DFT results

According to DFT (LDA), Fe$_{5}$Si$_{2}$Ge (I4/mmm) has a density of states within about 0.4 eV of the Fermi energy of 0.704 states/eV per atom, a spin polarization ratio near the Fermi energy of 12.99 % and a highest spin magnetic moment among all atomic sites of 2.280 μ_B.
According to DFT (LDA), NbMo$_{2}$Pt$_{2}$Si$_{6}$ (Cm) has a density of states within about 0.4 eV of the Fermi energy of 0.510 states/eV per atom.
According to r2SCAN+D3(BJ)-ATM, Si substituting for Al (next to 6 Cu) in TiCu$_{7}$Al$_{5}$ (C2) (1 in 10) has a density of states within about 0.4 eV of the Fermi energy of 0.328 states/eV per atom.
At the r2SCAN+rVV10 level, a neutral vacancy on the Fe sublattice in TiFe$_{6}$Sn$_{6}$ (P6/mmm) (39-atom cell) (remark: not the ground state) shows a density of states within about 0.4 eV of the Fermi energy of 0.474 states/eV per atom, a spin polarization ratio near the Fermi energy of -23.96 %, a M$_{tot}$ per cell of 43.62 μ_B and a highest spin magnetic moment among all atomic sites of 2.795 μ_B.
According to DFT-PBEsol, TaRhP (P31m) (remark: doubtful: the average over energy may be far from the value at the Fermi level itself, and can even change the other way) has a density of states within about 0.4 eV of the Fermi energy of 0.532 states/eV per atom.
According to DFT (LDA), YScZnIn (P4$_{2}$/mmc) has a density of states within about 0.4 eV of the Fermi energy of 0.718 states/eV per atom.
According to DFT-PBEsol, Zr2AlSi2 (P-1) has a density of states within about 0.4 eV of the Fermi energy of 0.436 states/eV per atom.
At the DFT-PBEsol level, MnCo$_{4}$Ge$_{6}$ (I$\bar{4}$2m) shows a density of states within about 0.4 eV of the Fermi energy of 0.425 states/eV per atom, a spin polarization ratio near the Fermi energy of -17.38 % and a highest spin magnetic moment among all atomic sites of 3.982 μ_B.
At the hybrid DFT (HSE06) level, neutral interstitial He in Mg$_{14}$InBi (P$\bar{6}$m2) (48-atom cell) shows a density of states within about 0.4 eV of the Fermi energy of 0.349 states/eV per atom.
According to hybrid DFT (HSE06), Na substituting for Al in NiAs-type aluminum arsenide (1 in 18) has a density of states within about 0.4 eV of the Fermi energy of 0.276 states/eV per atom.
According to r2SCAN+SOC, BaGaSnSb$_{3}$ (P2$_{1}$/m) has a density of states within about 0.4 eV of the Fermi energy of 0.188 states/eV per atom.
According to DFT-PBEsol, YTi$_{6}$Sn$_{4}$ (R$\bar{3}$m) has a density of states within about 0.4 eV of the Fermi energy of 1.202 states/eV per atom, an arithmetic mean of the Voigt and Reuss shear moduli of 29.63 GPa, a polycrystalline Young's modulus (Hill) of 81.54 GPa, an elastic stiffness c11 of 172.6 GPa, an elastic stiffness c12 of 85.93 GPa and an elastic stiffness c13 of 57.29 GPa.
At the r2SCAN+SOC level, Sc5Co2Te (Fmmm) shows a density of states within about 0.4 eV of the Fermi energy of 0.875 states/eV per atom.
According to HSE12s, TiPdP (Pnma) has a density of states within about 0.4 eV of the Fermi energy of 0.501 states/eV per atom.
According to hybrid DFT (HSE06), Cu substituting for Pt (13-fold site) in Pt$_{2}$PdGe (Fmmm) (1 in 16) has a density of states within about 0.4 eV of the Fermi energy of 0.207 states/eV per atom.
At the BEEF-vdW level, Mg$_{2}$PtPd (Cmmm) shows a density of states within about 0.4 eV of the Fermi energy of 0.250 states/eV per atom.
At the DFT-PBEsol level, BaScP$_{2}$O$_{8}$ (P$\bar{3}$m1) shows a density of states within about 0.4 eV of the Fermi energy of 0.659 states/eV per atom.
According to GFN1-xTB (tight binding), As substituting for S (site 1 of 8) in TaW2MoS8 (Cm) (1 in 32) has a density of states within about 0.4 eV of the Fermi energy of 0.524 states/eV per atom.
According to r2SCAN+SOC, a neutral vacancy on the Al sublattice in Y$_{2}$PtAl (P4/mmm) (32-atom cell) has a density of states within about 0.4 eV of the Fermi energy of 0.478 states/eV per atom.
At the r2SCAN+rVV10 level, Ca$_{2}$Ir$_{4}$InGe$_{3}$ (C222) shows a density of states within about 0.4 eV of the Fermi energy of 0.397 states/eV per atom.
According to r2SCAN+SOC, a neutral Bi-on-Pd antisite (site 3 of 5) in Pd$_{12}$Zn$_{3}$Bi (P4/mmm) (32-atom cell) has a density of states within about 0.4 eV of the Fermi energy of 0.600 states/eV per atom.
At the DFT-PBEsol level, C substituting for N (site 6 of 8) in Zn$_{3}$Al$_{2}$Si$_{3}$N$_{8}$ (Pm) (1 in 16) shows a density of states within about 0.4 eV of the Fermi energy of 0.082 states/eV per atom.
At the DFT (r2SCAN) level, V$_{15}$Pt (Pm$\bar{3}$m) shows a density of states within about 0.4 eV of the Fermi energy of 1.313 states/eV per atom.
According to DFT (r2SCAN), fluorite-type PtIn$_{2}$ has a density of states within about 0.4 eV of the Fermi energy of 0.330 states/eV per atom.